DFT results

Formula; Case; Theory; Smallest-magnitude principal value of the ¹³C hyperfine tensor [MHz]; Principal ¹³C hyperfine coupling constant of intermediate magnitude [MHz]; Largest-magnitude principal value of the ¹³C hyperfine tensor [MHz]; Core-polarization correction to the ¹³C Fermi-contact hyperfine coupling [MHz]
diamond (carbon); Ni on a lattice site (Ni_C), charge 0, spin 1, about C3v symmetry, nucleus: C with 4 C at 1.54 to 1.56 Å, 2.94 Å from the atom with the most spin, mean of 3 alike; HSE06; 3.04; 4.32; 4.76; -0.73